Simulation summary

Q: What does r2SCAN, against HSE06's band edges give for K at the Ba position (K_Ba) in Ba2BiErO6 (C2/m, No. 12) (remark: 4f levels left out)?
A: The defect donor level below the conduction band edge is 2.98 eV, the depth of the defect's deepest level from the nearer band edge is 0.69 eV and the acceptor level position above E_v is 0.69 eV.

Task: estimate the r2SCAN, against HSE06's band edges result for a C interstitial defect (C_i) in YScO3 (yttrium scandate) (Ibca, No. 73).
Answer: defect donor level below the conduction band edge 1.95 eV and depth of the defect's deepest level from the nearer band edge 2.79 eV

Q: What does r2SCAN+rVV10, against HSE06's band edges give for a S interstitial defect (S_i) in W(N3)6 (tungsten hexaazide) (P-3, No. 147)?
A: The defect donor level below the conduction band edge is 0.86 eV and the depth of the defect's deepest level from the nearer band edge is 0.86 eV.

Task: estimate the r2SCAN, against HSE06's band edges result for a C interstitial defect (C_i) in Ba2O5Y2 (C2/m, No. 12).
Answer: defect donor level below the conduction band edge 1.18 eV and depth of the defect's deepest level from the nearer band edge 1.99 eV